DFT results

| crystal | symmetry | system | method | remark | result |
|---|---|---|---|---|---|
| orthorhombic SnGeSi2O8 | No. 47 | - | revPBE+D3(BJ) | - | V/N 9.4 Å^3/atom |
| half-Heusler FeNbSb | - | - | r2SCAN | without LO-TO splitting | ω_max(Γ) 266 cm⁻¹ |
| trigonal ordered InP0.25As0.75 | No. 156 | - | LDA | doubtful: it includes the strain energy of another functional's geometry | ΔHf -0.16 eV/atom |
| orthorhombic Al3As2Sb | No. 20 | - | PET-OMat-S+D3(BJ) (machine-learned potential) | - | polycrystalline longitudinal sound velocity 5.363 km s⁻¹; speed of sound (shear waves, polycrystal) 2.997 km s⁻¹; θD from the mean sound velocity 340.9 K |
| trigonal FeMoPBi | No. 156 | +2.25% shear strain between [0001] and [1-100] | PBEsol | - | DOS at the Fermi level 1.025 states/eV per atom; mean Fermi velocity ⟨vF⟩ 2.200 10⁵ m/s; degree of spin polarisation around EF -49.42 %; largest on-site spin moment 1.283 μB; total energy per atom referenced to zero strain 1.983 meV per atom; τ 1.694 GPa |
| TiNiAl2 | Pmc21 | - | PET-OMat-S (machine-learned potential) | - | V/N 14.4 Å^3/atom |
| cubic W-Co-Al compound WCo2Al | No. 225 | spins alternating (110) planes | SCAN | - | net magnetization 0.00 μ_B/atom |
| tetragonal ordered In0.25Ga0.75N | No. 115 | -1.2% biaxial strain in the (001) plane | PBEsol | - | minimum optical phonon frequency ω_min at the Γ point (imaginary modes negative) 105.0 cm⁻¹ |